DFT results

gaseous AsCl2(SH)⁺, doublet, cation of: dichloro(sulfanyl)arsine / ωB97X-D3(BJ) / zero-point energy 0.349 eV / lowest harmonic wavenumber 131 cm-1 / highest harmonic wavenumber 2701 cm-1
bcc Mo(110) / 3 atomic planes of O-terminated monoclinic MoO2(010) / bcc Mo(110) junction, layers given from bottom to top, coincidence supercell of 12:3:12 surface cells, strain ≤ 2.8%, close-packed directions rotated by 12° then 12° from one crystal to the next / GGA-PBEsol (remark: the same calculation in r2SCAN missed its lab check; an idealized interface; a layer is distorted or partly rebuilt; a lower structure may exist) / work of adhesion (between the MoO2 and the upper Mo) 3.38 J/m²
amorphous ZrO<sub>2</sub> network, reaction Zr-O + H2 → Zr-H + H-O of one molecule with one Zr-O bond, one typical bond, r = 2.13 Å, θ(Zr–O–Zr) = 110°/143° to it, nearest neighbors of attacked Zr: 6 O, of leaving O: 3 Zr / r2SCAN+rVV10 (remark: this method missed its lab check on reaction energies; a learned potential made the glass; other bonds change too; the search is unsure in glasses with a metal; the attacked bond doesn't fully break) / reaction energy (from the free gas and the empty glass, negative if favourable) 1.54 eV
aqueous cleavage of the Si-O bond of SiF3-OSO2OH (a cluster model of SiO2 in sulfuric acid) by F⁻, associative attack at 1 molar etchant, with 3 more water molecules included explicitly / r2SCAN-D4/SMD//B3LYP-D4 (remark: this method missed its lab check; in ωB97M-V/SMD it lies below a neighboring minimum, so is no barrier from that side) / Gibbs energy of the third transition state relative to the separated reactants (2 H transfers, 25 °C) -120.7 kJ/mol
a shorted capacitor of tetragonal (P4mm) PbTiO3 (001) between Ru-ended RuAl(001) electrodes, 17 cation planes thick, ending in TiO2, CsCl-type RuAl strained to fit the film, abrupt single-domain model / LDA on r2SCAN+rVV10 geometries (remark: not checked against measurements; the electrode is strained by up to 8.0%; carriers spilled into the film in r2SCAN+rVV10, so barriers and fields reflect a pinned band edge, not the interface) / out-of-plane electric field in the film (negative if it opposes the polarization) -2.2 MV/cm
YRh<sub>5</sub> (P6/mmm), r²SCAN geometry / LAK + Boltzmann transport with a constant mean free path (remark: the same calculation in r2SCAN missed its lab check) / apparent carrier density from the size of the mean Hall coefficient at 295 K 7.26 ×10²² cm⁻³ / Hall mobility at 295 K per nm of mean free path 1.18 cm²/(V s)
K at the Σ9 (221)[1-10] symmetric tilt grain boundary in fcc Au, one solute atom per 0.77 nm² / RPBE (remark: the same calculation in r2SCAN missed its lab check) / segregation energy from a substitutional site in bulk Au (negative if bound) (most stable site) -0.98 eV
3C-SiC (F-43m), nitrogen interstitial defect (N<sub>i</sub>), 3C polytype, charge 0, spin 1/2, about C2v symmetry, nucleus: Si with 4 C at 1.79 to 1.90 Å, 1.79 Å from the atom with the most spin, mean of 2 alike / HSE06 hybrid DFT (remark: the isotropic part lacks core polarization) / isotropic ²⁹Si hyperfine coupling a 37.3 MHz / axial ²⁹Si hyperfine coupling b (A∥ = a + 2b) 1.05 MHz
Σ99 (557)[1-10] symmetric tilt grain boundary in diamond-cubic C / HSE06 hybrid DFT (remark: from thin grains and few k-points, so it can be tenths of an eV off; a lower structure may exist; the cell has a built-in field) / calculated band gap 5.46 eV / highest occupied level relative to the bulk valence band maximum -0.27 eV / lowest empty level relative to the bulk conduction band minimum -0.18 eV
aqueous cleavage of the Si-O bond of Si(CH=CH2)(OH)2-OSiH3 (a cluster model of a low-k film or a silane's monolayer) by water, pure water, 3 explicit water molecules added, via the associative pathway / ωB97M-V/SMD//B3LYP-D4 (remark: this method missed its lab check) / Gibbs energy barrier at 25 °C (largest rise from the reactants or any minimum reached first) 99.1 kJ/mol / log10 of the Eyring rate per bond in s⁻¹ (25 °C, in pure water) -4.6
interstitial N at the coincidence interface of Al3Sc(111) with N-terminated TiN(111), one solute atom per 0.87 nm², matched at 1:4 surface cells, rotated by 0°, TiN strained by -3.4% and -3.4% / RPBE (remark: not checked against measurements; an idealized interface, with no sites tried inside the TiN) / segregation energy from an interstitial site in bulk Al3Sc (negative if bound) (most stable site) -0.18 eV
wurtzite AlN (P6<sub>3</sub>mc), nitrogen antisite on the aluminum site (N<sub>Al</sub>), charge -2, spin 1, about Cs symmetry, nucleus: N with 1 N at 1.33 Å and 3 Al at 1.92 to 1.93 Å, 1.33 Å from the atom with the most spin / PBEsol on HSE06 geometries / isotropic ¹⁴N hyperfine coupling a -2.39 MHz / axial ¹⁴N hyperfine coupling b (A∥ = a + 2b) -3.65 MHz / quadrupole coupling eQVzz/h of ¹⁴N 1.87 MHz / net spin on the atom (in its Voronoi cell) 0.304 electrons
gas-phase dissociation Ta(O)H(OiPr)2 → TaO(OiPr)2 + H / PBE0-D3(BJ)//ωB97X-D3(BJ) (remark: not checked against measurements) / bond dissociation energy at 0 K 3.37 eV
the reaction CH3CH2CH2CH* → CH3CH2CH2C* + H* on Ni/Si-terminated NiSi(111) / optB88-vdW//rev-vdW-DF2 (remark: not checked against measurements) / reaction energy (each species adsorbed separately) 0.05 eV
the reaction SiF4* → SiF3* + F* on Ir(211) precovered with 16.4 Si per nm², 1.09 nm² cell / rev-vdW-DF2 (remark: the layer is metastable) / Si-F distance in the transition state (breaking bond) 1.76 Å / magnitude of the transition state's imaginary frequency (rigid slab) 26 cm-1 / net Bader charge on the adsorbate in the transition state -0.43 e / zero-point correction to the forward barrier -0.04 eV
isolated neutral Ar–Lu atom pair, energies in the center-of-mass system, collision at zero impact parameter, lowest state found / scalar-relativistic MP2 (remark: not checked against measurements) / distance of closest approach (at 1000 eV) 0.588 Å
wurtzite GaN (P63mc), interstitial N, net spin 2 μB at charge +1 and 1 μB at charge 0 / HSE06 hybrid DFT (remark: such energies were too low in their lab check) / vertical emission energy if radiative (electron capture at charge +1) 0.34 eV / vertical photoionization energy (electron release from charge 0) 2.24 eV / vertical emission energy if radiative (hole capture at charge 0) 0.97 eV / vertical photoionization energy (hole release from charge +1) 2.88 eV
NO on a ScSi(010) surface terminated by both Sc and Si atoms (indexed with c < a < b) / r2SCAN+rVV10//rev-vdW-DF2 (remark: the same calculation in rev-vdW-DF2 missed its lab check) / adsorption energy (negative if bound) -3.49 eV / formation energy (against NH3(g), H2O(g) and H2(g)) 0.97 eV
gaseous [(AlMe2(OiPr))2]⁺, doublet, cation of: isopropoxodimethylaluminium dimer / ωB97X-D3(BJ) / least positive Hirshfeld charge on one Al atom 0.50 e / most positive Hirshfeld charge on one Al atom 0.58 e / least positive Hirshfeld charge on one methyl ligand -0.18 e / most positive Hirshfeld charge on one methyl ligand 0.24 e / Hirshfeld charge on each isopropoxo ligand 0.04 e / lowest Hirshfeld spin population on one Al atom 0.00
gaseous RhMeCl, name: chloro(methyl)rhodium / ωB97M-V//ωB97X-D3(BJ) / change in the cation's energy on relaxing from the neutral's geometry -0.13 eV / change in the anion's energy on relaxing from the neutral's geometry -0.49 eV
F2 adsorbed on Si0.5Ge0.5(100)-(2×1), with one Cl on each dimer atom, coverage 0.82 per nm², intact / r2SCAN+rVV10 (remark: one random arrangement of the alloy; at best metastable, as a reacted form is lower in r2SCAN+rVV10) / net Bader charge on the adsorbate -0.07 e / vacuum level shift on adsorption 0.10 eV
w-CoO(0001) with a bridging OH density of 5.7 × 10¹⁴ cm⁻² (Co native oxide model), reaction [C6H5N]H* + Ru(EtCp)2 → [C6H5N]Ru(EtCp)* + EtCpH (Ru(EtCp)2 = bis(ethylcyclopentadienyl)ruthenium) at a full inhibitor layer of aniline (bound by aniline + OH* → C6H6N* + H2O; 3.6 per nm²), slab cell with a surface area of 1.40 nm² / optB88-vdW//r2SCAN+rVV10 (remark: not checked against measurements; from a constrained structure, not a true saddle; this method nearly closes the oxide's gap) / transition-state energy (relative to the separated reactants) 4.56 eV / activation barrier (from the adsorbed state) 5.53 eV
amorphous MgSiO<sub>3</sub> network, reaction Si-O + HF → Si-F + H-O of one molecule with one Si-O bond, at a representative 1.61 Å Si–O bond, with the attacked Si coordinated by 4 O, and the leaving O by 2 Si and 1 Mg at 126° and 130° to that bond / rev-vdW-DF2 on r2SCAN+rVV10 geometries (remark: barely checked against measurements; a learned potential made the glass; other bonds change too; probably about 0.2 eV too low, to judge by coupled cluster on molecules; the search is unsure in glasses with a metal; includes the molecule's move from another atom, where it may react more easily; the attacked bond doesn't fully break; a higher saddle may lie on the way) / activation barrier (from the molecule's lowest state beside the bond) 1.38 eV
single platinum adatom at the B-type step edge, with its triangular microfacet, on copper (111) / transition-state theory on RPBE with r2SCAN+rVV10's prefactor (remark: the same calculation in r2SCAN+rVV10 missed its lab check on barriers; the adatom is metastable, as it's lower once it enters or rearranges the surface; the prefactor is assumed, and may be tenfold off; only a scale, as the barrier is under 3 kT) / rate per path of descending the step by exchange (25 °C) 3.8e+11 s⁻¹ / rate per path of descending the step by exchange (100 °C) 4.8e+11 s⁻¹ / rate per path of descending the step by exchange (250 °C) 6.3e+11 s⁻¹ / rate per path of descending the step by exchange (400 °C) 7.4e+11 s⁻¹